Calculated properties

Q: What does r2SCAN shifted to the HSE06 gap give for CsAs4F13 (space group I-4)?
A: The onset of direct absorption at 1 per μm is 7.09 eV, the calculated onset above band gap is 0.22 eV, the onset of direct absorption at 10 per μm is 7.14 eV, the direct absorption at 589 nm is 0.00 per μm and the efficiency of an ideal solar cell 0.5 μm thick by direct absorption is 0.0 %.

Task: estimate the r2SCAN result for AuZnAl (space group F-43m).
Answer: absorption of a small sphere in water (400 to 700 nm) 32 μm²/μm³ and absorption of a small sphere in water (700 to 1350 nm) 1.2 μm²/μm³

Task: estimate the r2SCAN result for Ba2Pt3ZnSi4 (space group P-4m2).
Answer: plasma frequency 4.47 eV, rms Fermi velocity 5.89 ×10⁵ m/s, resistivity times mean free path 15.1 ×10⁻¹⁶ Ω m², lowest plasma frequency 3.17 eV, highest plasma frequency 5.00 eV and resistivity times mean free path along best axis 12.3 ×10⁻¹⁶ Ω m²

Task: estimate the r2SCAN+U+rVV10 result for Ba2CuCl6 (space group P21/c).
Answer: formation energy -2.21 eV/atom

Task: estimate the r2SCAN result for BP (space group R-3m).
Answer: field gradient Vzz (B) -0.83 ×10²¹ V/m², field gradient's asymmetry (B) 0.00, quadrupole coupling size (B) 0.813 MHz, highest NQR line (B) 0.406 MHz, field gradient Vzz (P) 6.14 ×10²¹ V/m² and field gradient's asymmetry (P) 0.00

Q: What does r2SCAN give for AlVO4 (space group C2221)?
A: The electrons per atom (filled shells, Al 3p) is 0.6, the band centre from the valence band top (filled shells, Al 3p) is -3.08 eV, the electrons per atom (filled shells, V 3d) is 2.9, the band centre from the valence band top (filled shells, V 3d) is -3.25 eV, the electrons per atom (filled shells, O 2p) is 4.9 and the band centre from the valence band top (filled shells, O 2p) is -2.10 eV.

Q: What does r2SCAN+rVV10 give for Pt2Te4Cl (space group R-3m)?
A: The states at the Fermi level is 0.25 per eV per atom.

Task: estimate the r2SCAN result for LaNi2GeN (space group Cmcm).
Answer: interband ε2 (3 eV) 7.5 and interband ε2 (5 eV) 7.3

Q: What does HSE06 give for Sr7SnN6 (space group Pbcn)?
A: The calculated band gap is 1.95 eV.

Task: estimate the r2SCAN result for CaRh2As2 (space group P4/nmm).
Answer: electrons per atom (filled shells, Rh 4d) 8.4, band centre from the Fermi level (filled shells, Rh 4d) -2.98 eV, electrons per atom (filled shells, As 4s) 1.6, band centre from the Fermi level (filled shells, As 4s) -12.00 eV, electrons per atom (filled shells, As 4p) 3.7 and band centre from the Fermi level (filled shells, As 4p) -4.35 eV

Q: What does r2SCAN+U give for Mn5O8 (space group C2/m)?
A: The elastic constant (C46) is -14.3 GPa.

Task: estimate the r2SCAN result for SmPd3S4 (space group Pm-3n).
Answer: shear modulus 32.2 GPa, Young's modulus 88.4 GPa, Poisson ratio 0.37, density 6.58 g/cm³, hydrostatic bulk modulus 114 GPa and universal anisotropy index 0.11

Task: estimate the r2SCAN result for Pd2AuGa4 (space group C2/m).
Answer: plasma frequency 6.68 eV, rms Fermi velocity 9.64 ×10⁵ m/s, resistivity times mean free path 11.2 ×10⁻¹⁶ Ω m², lowest plasma frequency 4.74 eV, highest plasma frequency 8.17 eV and resistivity times mean free path along best axis 8.03 ×10⁻¹⁶ Ω m²

Q: What does r2SCAN give for Y4AgGa3 (space group P4/mmm)?
A: The formation energy is -0.58 eV/atom.

Q: What does r2SCAN give for Ti2GaSb3 (space group P-4m2)?
A: The interband ε2 (3 eV) is 29 and the interband ε2 (5 eV) is 12.

Task: estimate the r2SCAN result for TiSbTe (space group Immm).
Answer: calculated band gap with spin-orbit coupling 0.00 eV

Task: estimate the r2SCAN result for Gd3AsSe2 (space group Immm).
Answer: volume 25.0 Å³/atom

Q: What does r2SCAN+U give for Ba2FeUO6 (space group Fm-3m)?
A: The bulk modulus is 146 GPa.

Task: estimate the r2SCAN+U+rVV10 result for CsFeH3CP2O10 (space group P21/c).
Answer: energy above hull 13 meV/atom and density 3.08 g/cm³

Task: estimate the r2SCAN result for YScGe2 (space group Pmc21).
Answer: resistivity times mean free path along worst axis 52.5 ×10⁻¹⁶ Ω m²

Task: estimate the r2SCAN result for Ca2Ga7Al (space group P-4m2).
Answer: reflectance (450 nm) 65 %, reflectance (550 nm) 60 %, reflectance (633 nm) 59 % and reflectance (650 nm) 59 %

Q: What does r2SCAN+rVV10 give for C7H2F5NO (space group P21/c)?
A: The volume is 10.9 Å³/atom.

Q: What does r2SCAN shifted to the HSE06 gap give for HgPdF4 (space group P21/c)?
A: The calculated onset above band gap is 0.58 eV, the onset of direct absorption at 10 per μm is 3.47 eV, the direct absorption at 589 nm is 0.00 per μm and the efficiency of an ideal solar cell 0.5 μm thick by direct absorption is 5.2 %.

Task: estimate the r2SCAN result for Mg2Rh2B (space group Cmmm).
Answer: reflectance (450 nm) 42 %, reflectance (550 nm) 46 %, reflectance (633 nm) 48 % and reflectance (650 nm) 49 %